KSnSb (P6_3mc, #186) (temperature: 600, bands: hse06, carriers: electrons, doping: 19) was studied in AMSET without the carriers' screening of phonons (r²SCAN's bands fitted to HSE06's, with spin-orbit coupling), where its mobility of electrons at 600 K by AMSET equals 109 cm²/(V s), its mobility of electrons at 600 K by AMSET along the second-best axis equals 135 cm²/(V s), its share of polar phonons in the pure crystal's scattering of electrons at 600 K equals 83 %, its rate at which polar phonons scatter electrons in the pure crystal at 600 K equals 50.2 per ps, its mobility with 10¹⁹ electrons per cm³ at 600 K by AMSET equals 88 cm²/(V s) and its conductivity with 10¹⁹ electrons per cm³ at 600 K by AMSET equals 141 S/cm. Ba4ZnGa12Ge4P6 (I-43m, #217) (temperature: 600, bands: hse06, carriers: electrons, doping: 19) was studied in AMSET without the carriers' screening of phonons (r²SCAN's bands fitted to HSE06's, with spin-orbit coupling), where its mobility of electrons at 600 K by AMSET equals 34 cm²/(V s), its mobility of electrons at 600 K by AMSET along the second-best axis equals 34 cm²/(V s), its share of polar phonons in the pure crystal's scattering of electrons at 600 K equals 99 %, its rate at which polar phonons scatter electrons in the pure crystal at 600 K equals 85.0 per ps, its mobility with 10¹⁹ electrons per cm³ at 600 K by AMSET equals 32 cm²/(V s) and its conductivity with 10¹⁹ electrons per cm³ at 600 K by AMSET equals 51 S/cm. InS (Pnnm) (temperature: 600, bands: hse06, carriers: electrons, doping: 19) was studied in AMSET without the carriers' screening of phonons (r²SCAN's bands fitted to HSE06's, with spin-orbit coupling), where its mobility of electrons at 600 K by AMSET equals 26 cm²/(V s), its mobility of electrons at 600 K by AMSET along the second-best axis equals 21 cm²/(V s), its share of polar phonons in the pure crystal's scattering of electrons at 600 K equals 92 %, its rate at which polar phonons scatter electrons in the pure crystal at 600 K equals 154.3 per ps, its mobility with 10¹⁹ electrons per cm³ at 600 K by AMSET equals 22 cm²/(V s) and its conductivity with 10¹⁹ electrons per cm³ at 600 K by AMSET equals 35 S/cm. Bi4Te3S3 (R3m, #160) was studied in AMSET without the carriers' screening of phonons (r²SCAN's bands fitted to HSE06's, with spin-orbit coupling), where its mobility of electrons at 600 K by AMSET equals 22 cm²/(V s), its Seebeck coefficient with 10¹⁹ electrons per cm³ at 600 K by AMSET equals -39 μV/K, its mobility of electrons at 600 K by AMSET along the second-best axis equals 31 cm²/(V s), its rate at which polar phonons scatter electrons in the pure crystal at 600 K equals 156.5 per ps, its share of polar phonons in the pure crystal's scattering of electrons at 600 K equals 84 % and its conductivity with 10¹⁹ electrons per cm³ at 600 K by AMSET equals 76 S/cm. Within AMSET without the carriers' screening of phonons (r²SCAN's bands fitted to HSE06's, with spin-orbit coupling), GaAlTe2 (R3m) (temperature: 600, bands: hse06, carriers: electrons, doping: 19) is found to have a mobility of electrons at 600 K by AMSET of 137 cm²/(V s), a mobility of electrons at 600 K by AMSET along the second-best axis of 142 cm²/(V s), a share of polar phonons in the pure crystal's scattering of electrons at 600 K of 87 %, a rate at which polar phonons scatter electrons in the pure crystal at 600 K of 39.3 per ps, a mobility with 10¹⁹ electrons per cm³ at 600 K by AMSET of 92 cm²/(V s) and a conductivity with 10¹⁹ electrons per cm³ at 600 K by AMSET of 147 S/cm. Cu2AuTaTe4 (P-42m, #111) (temperature: 600, bands: hse06, carriers: electrons, doping: 19) was studied in AMSET without the carriers' screening of phonons (r²SCAN's bands fitted to HSE06's, with spin-orbit coupling), where its mobility of electrons at 600 K by AMSET equals 37 cm²/(V s), its mobility of electrons at 600 K by AMSET along the second-best axis equals 43 cm²/(V s), its share of polar phonons in the pure crystal's scattering of electrons at 600 K equals 83 %, its rate at which polar phonons scatter electrons in the pure crystal at 600 K equals 32.8 per ps, its mobility with 10¹⁹ electrons per cm³ at 600 K by AMSET equals 25 cm²/(V s) and its conductivity with 10¹⁹ electrons per cm³ at 600 K by AMSET equals 40 S/cm. Within AMSET without the carriers' screening of phonons (r²SCAN's bands fitted to HSE06's, with spin-orbit coupling), MgSb2Te2Se2 (R-3m, #166) (temperature: 600, bands: hse06, carriers: electrons, doping: 19) is found to have a mobility of electrons at 600 K by AMSET of 104 cm²/(V s), a mobility of electrons at 600 K by AMSET along the second-best axis of 140 cm²/(V s), a share of polar phonons in the pure crystal's scattering of electrons at 600 K of 96 %, a rate at which polar phonons scatter electrons in the pure crystal at 600 K of 84.5 per ps, a mobility with 10¹⁹ electrons per cm³ at 600 K by AMSET of 84 cm²/(V s) and a conductivity with 10¹⁹ electrons per cm³ at 600 K by AMSET of 135 S/cm. RbTlIn2Se4 (P4/nbm) (temperature: 600, bands: hse06, carriers: electrons, doping: 19) was studied in AMSET without the carriers' screening of phonons (r²SCAN's bands fitted to HSE06's, with spin-orbit coupling), where its mobility of electrons at 600 K by AMSET equals 19 cm²/(V s), its mobility of electrons at 600 K by AMSET along the second-best axis equals 16 cm²/(V s), its share of polar phonons in the pure crystal's scattering of electrons at 600 K equals 99 %, its rate at which polar phonons scatter electrons in the pure crystal at 600 K equals 319.5 per ps, its mobility with 10¹⁹ electrons per cm³ at 600 K by AMSET equals 18 cm²/(V s) and its conductivity with 10¹⁹ electrons per cm³ at 600 K by AMSET equals 29 S/cm. Within AMSET without the carriers' screening of phonons (r²SCAN's bands fitted to HSE06's, with spin-orbit coupling), Ba4PtP2 (I-42d, #122) (temperature: 600, bands: hse06, carriers: electrons, doping: 19) is found to have a mobility of electrons at 600 K by AMSET of 18 cm²/(V s), a mobility of electrons at 600 K by AMSET along the second-best axis of 5 cm²/(V s), a share of polar phonons in the pure crystal's scattering of electrons at 600 K of 96 %, a rate at which polar phonons scatter electrons in the pure crystal at 600 K of 199.1 per ps, a mobility with 10¹⁹ electrons per cm³ at 600 K by AMSET of 17 cm²/(V s) and a conductivity with 10¹⁹ electrons per cm³ at 600 K by AMSET of 28 S/cm. Within AMSET, without screening, in r²SCAN with spin-orbit coupling, CsKIn2Sb8 (P2) (temperature: 600, carriers: electrons, doping: 19) is found to have a mobility of electrons at 600 K by AMSET of 17 cm²/(V s) and a Seebeck coefficient with 10¹⁹ electrons per cm³ at 600 K by AMSET of -488 μV/K. Tl2InGaTe4 (P4/nbm, #125) was studied in AMSET without the carriers' screening of phonons (r²SCAN's bands fitted to HSE06's, with spin-orbit coupling), where its mobility of electrons at 600 K by AMSET equals 21 cm²/(V s), its peak power factor with electrons at 600 K by AMSET equals 18.5 μW/(cm K²), its Seebeck coefficient with 10¹⁹ electrons per cm³ at 600 K by AMSET equals -411 μV/K, its peak figure of merit with electrons at 600 K for an assumed lattice equals 0.70, its mobility of electrons at 600 K by AMSET along the second-best axis equals 19 cm²/(V s) and its rate at which polar phonons scatter electrons in the pure crystal at 600 K equals 196.1 per ps. Tl2CdSiTe4 (I-42m, #121) (temperature: 600, bands: hse06, carriers: electrons, doping: 19) was studied in AMSET without the carriers' screening of phonons (r²SCAN's bands fitted to HSE06's, with spin-orbit coupling), where its mobility of electrons at 600 K by AMSET equals 11 cm²/(V s), its mobility of electrons at 600 K by AMSET along the second-best axis equals 11 cm²/(V s), its share of polar phonons in the pure crystal's scattering of electrons at 600 K equals 96 %, its rate at which polar phonons scatter electrons in the pure crystal at 600 K equals 256.4 per ps, its mobility with 10¹⁹ electrons per cm³ at 600 K by AMSET equals 11 cm²/(V s) and its conductivity with 10¹⁹ electrons per cm³ at 600 K by AMSET equals 17 S/cm.